First-principles data

compound  space group  case  functional  remark  result
InCuNi₂  P4/mmm, no. 123  -  r²SCAN  doubtful  mean Fermi velocity ⟨vF⟩ 4.122 10⁵ m/s
B19 NiTi  Pmma, no. 51  -  r²SCAN  -  mean Fermi velocity ⟨vF⟩ 2.941 10⁵ m/s
Pt₃Ru  Pmmm, no. 47  in the unit cell of RuIr₃  GGA-PBEsol  doubtful  mean Fermi velocity ⟨vF⟩ 3.682 10⁵ m/s
GaInY₂  Amm2, no. 38  -  r²SCAN  doubtful  mean Fermi velocity ⟨vF⟩ 3.042 10⁵ m/s
AuNbZr₂  P4/mmm, no. 123  -  GGA-PBEsol  doubtful  mean Fermi velocity ⟨vF⟩ 3.689 10⁵ m/s
AlIn₃  Cmmm, no. 65  -  r²SCAN+SOC  doubtful  mean Fermi velocity ⟨vF⟩ 12.47 10⁵ m/s
CuNiYLa  Amm2, no. 38  -  r²SCAN  doubtful  mean Fermi velocity ⟨vF⟩ 3.203 10⁵ m/s
AuTi₃  I4/mmm, no. 139  in the unit cell of Ti₃Cu  OFR2  doubtful  mean Fermi velocity ⟨vF⟩ 1.935 10⁵ m/s
YAu2In  Fm-3m  on the lattice of ZrAu2In  SCAN  doubtful  mean Fermi velocity ⟨vF⟩ 9.139 10⁵ m/s
Al₂NbMo  P4/mmm, no. 123  in the unit cell of TiNbAl₂  HSE  doubtful  mean Fermi velocity ⟨vF⟩ 5.409 10⁵ m/s
CaYGaSi  Amm2  -  mBEEF  doubtful  mean Fermi velocity ⟨vF⟩ 2.843 10⁵ m/s
beta-ZrSi  Cmcm, no. 63  +1% isotropic strain within the (010) plane  LAK  doubtful  mean Fermi velocity ⟨vF⟩ 4.698 10⁵ m/s
InSb  P21/m  -  GGA-PBEsol  -  mean Fermi velocity ⟨vF⟩ 9.819 10⁵ m/s; isotropically averaged Drude plasma energy 8.085 eV; orientation-averaged ρλ product 9.537 10⁻¹⁶ Ω m²
Zr₃Ti  Pmm2, no. 25  -  GGA-PBEsol  doubtful  mean Fermi velocity ⟨vF⟩ 2.486 10⁵ m/s
CuAg3  P-6m2  -  rSCAN  doubtful  mean Fermi velocity ⟨vF⟩ 12.83 10⁵ m/s
InAg₂Ni  I4/mmm, no. 139  in the unit cell of AuAg₂In  GGA-PBEsol  doubtful  mean Fermi velocity ⟨vF⟩ 7.355 10⁵ m/s